Crystal; Space group; Case; expt.; Theory; Remark; Result
Mg2Hg4Se4TeS; Cm; -; -; PBEsol; -; formation energy -0.5 eV/atom
FeCo3Pt3; Cm; -; -; PBEsol; -; magnetic moment per atom 1.3 μB/atom
C2N2; Pbca; (001) in-plane biaxial strain of -2%; -; HSE06+D3; -; calculated band gap 6.3 eV
CeY3Rh4P4; C2; (001) in-plane biaxial strain of -1%; -; r²SCAN; doubtful: the average over energy may be far from the value at the Fermi level itself, and can even change the other way; density of states within about 0.4 eV of the Fermi energy 0.837 states/eV per atom
W3Mo4; Fmm2; ε_[001] = -1.6%, uniaxial; -; PBEsol; -; "density of states within about 0.2 eV of the Fermi energy 0.570 states/eV per atom; strain-induced change in total energy 4.340 meV atom⁻¹; uniaxial tensile stress (negative in compression) -5.505 GPa"
Ta2O5; C2/m; ε = +2.4% along [001], all other strain components zero; -; r²SCAN; doubtful: it relaxed to a cell whose proportions differ from the given one's by over 8%; "harmonic mean of the directional hole effective masses 1.286 m_0; strain-induced change in total energy 0.610 meV atom⁻¹; uniaxial tensile stress (negative in compression) 0.761 GPa"
CTe2; Cmce; at 2 GPa; -; SCAN; doubtful: it includes the strain energy of another functional's geometry; enthalpy relative to the P42/mnm phase -55.98 meV atom⁻¹
CaAgPb2; P4/nmm; -; -; HSE06; -; lowest q = 0 optical phonon frequency ν_opt (minus sign if imaginary) 16.33 1/cm
CO2; P42/mnm; at 3 GPa; -; MVS; -; CBM effective mass 0.75 m_0
In4Al2NP5; Pm; -; -; GFN1-xTB (tight binding); -; atomic volume 23 Å3/atom
CoNi3; I4/mmm; in the PtNi3 lattice; -; r²SCAN; -; "density of states within about 0.2 eV of the Fermi energy 1.333 states/eV per atom; spin polarization near EF -77.98 %; Voigt–Reuss–Hill shear modulus 33.98 GPa; Young's modulus (Voigt–Reuss–Hill average) 91.70 GPa; C11 98.85 GPa; C12 93.46 GPa"
Sc3Hf2TiIr6; Cmmm; -; -; r2SCAN+SOC; -; atomic volume 17 Å3/atom
Ba2FeTaO6; P4/mmm; biaxially strained by +1.6% in the (001) plane, cell otherwise fixed; -; PBEsol; not the ground state; magnetic moment per atom 0.4 μB/atom
Fe3Pt4Al; Pmmm; -; -; PBEsol; -; calculated band gap 0.0 eV
PdNi2SnIn6; Pm; -; -; PBEsol; -; density of states within about 0.2 eV of the Fermi energy 0.387 states/eV per atom
SiN2; Pa-3; -2.4% biaxial strain in the (001) plane; -; mBJ; -; CBM effective mass 0.66 m_0
TiAlO3; Pnma; +4.5% biaxial strain in the (001) plane, other dimensions held; -; PBEsol; -; calculated band gap 0.0 eV
NdOI; P4/nmm; -; -; HISS; -; highest spin magnetic moment among all atomic sites 2.896 μB
AlSiO3; P-31m; (0001) in-plane biaxial strain of +1.5%; -; r2SCAN-L; -; "harmonic mean of the directional hole effective masses 0.914 m_0; strain-induced change in total energy 5.679 meV atom⁻¹; direction-averaged in-plane stress σip (positive for tension) 6.194 GPa"
BaBiCuTe3; Cmcm; -; -; vdW-DF3-opt1; -; formation energy -0.7 eV/atom
FeSi2; Cmce; -; bulk modulus = 243.5 GPa; r²SCAN; -; B0 197 GPa
W4Te7S; Pm; +1.5% biaxial strain in the (001) plane; -; r2SCAN+rVV10; -; density of states within about 0.4 eV of the Fermi energy 0.256 states/eV per atom
HgB2GeO6; R-3; (11-20) in-plane biaxial strain of -2.25%; -; HSE06; -; calculated band gap 4.0 eV
TaCr2C; Cmmm; -; -; vdW-DF-C09; -; "density of states within about 0.2 eV of the Fermi energy 0.899 states/eV per atom; mean magnitude of the group velocity on the Fermi surface 2.299 10⁵ m/s"